crystal  symmetry  system  functional  remark  result
a-MoO3 with 4.1 OH/nm² (Mo native oxide model)  -  butanal adsorbed, A = 1.46 nm² per cell  HSE06-D3(BJ)//r²SCAN+rVV10  not checked against measurements; one patch of a glass that a learned potential made  molecular ΔE_ads (negative for binding) -0.93 eV
GaN(10-10), with one F on each top Ga and one H on each top N  -  etch step *GaF + *N + HF(g) + H2O(g) → *GaF-F + *N-H + H2O(g) (HF splitting its H-F bond over GaF and N, with H2O as the proton's relay), surface area of 0.99 nm² per cell  transition-state theory on rev-vdW-DF2//r²SCAN+rVV10  not checked against measurements  base-10 logarithm of the forward rate constant in s⁻¹ at 25 °C, with the adsorbed state as the initial state -27.7; base-10 logarithm of the forward rate constant in s⁻¹ at 250 °C, with the adsorbed state as the initial state -11.1; base-10 logarithm of the forward rate constant in s⁻¹ at 600 °C, with the adsorbed state as the initial state -2.3
hafnium silicate (HfSiO4)  I4_1/amd  antisite Si on the Hf sublattice, charge -1, C1 symmetry, atom: the defect's Si, with 3 O as neighbours  PBEsol at r²SCAN's lattice  -  ω_E (stiffest axis, all other atoms clamped) 361 1/cm
quartz (silica)  P3_221  N substituting for O paired with S substituting for O, charge -1, atom: S with 2 Si at 2.05 to 2.14 Å, part of the defect  r²SCAN ΔSCF  such values missed their lab check, which had only other elements  S 2p core-level binding energy shift relative to substitutional S on the O site in charge state 0 -1.35 eV; initial-state contribution to the S 2p core-level shift relative to substitutional S on the O site in charge state 0 -1.25 eV; final-state contribution to the S 2p core-level shift relative to S on the O site in charge state 0 -0.10 eV
the gas-phase dissociative ionization e⁻ + Ir(SiH3)(CO)2 → Ir(CO)2⁺ + SiH3 + 2 e⁻  -  -  r²SCAN-D4//ωB97X-D3(BJ)  not checked against measurements; a ground state's spin is unsure  thermochemical reaction threshold ΔE(0 K) 11.37 eV
wurtzite AlN with 16.7% La on the cation sublattice  -  (0001) thin film under +2% biaxial strain, one quasirandom Al40La8N48 supercell  r²SCAN+rVV10  -  mass density 4.076 g/cm³; effective polar phonon wavenumber perpendicular to c 498 1/cm; effective polar optical phonon frequency parallel to the c axis 465 1/cm
amorphous InGaZnO4 (cooled at 3 K/ps)  -  O atom (bonded to 2 In and 2 Zn at 1.99 to 2.15 Å), defect-free, quenched sample 7  LAK on r²SCAN geometries  such values missed their lab check; a learned potential made the glass  ¹⁷O quadrupolar coupling constant C_Q 2.42 MHz
Ir3ScB  Pm-3m  r2SCAN-optimized geometry  DFT-PBEsol  -  average carrier speed at the Fermi level 4.60 ×10⁵ m/s